clean Mo(110), surface Mo atom (bonded to 10 Mo, and to O, Cl and Mo of the adsorbate; 0.2 Å above the adsorbate-free surface's top heavy atom) beside reacted MoO2Cl2 (split into ClMo (on Mo), 2 × O (on Mo) and Cl (on Mo)), coverage = 0.89/nm2 by PBEsol ΔSCF on r²SCAN+rVV10 geometries (remark: its lab check passed, but had no case like this; other products may be lower) => core-level Mo 3d5/2 binding energy (from the Fermi level, calibrated to one measured line) 227.94 eV, core-level Mo 3d5/2 binding-energy shift (relative to the substrate's own line) 0.05 eV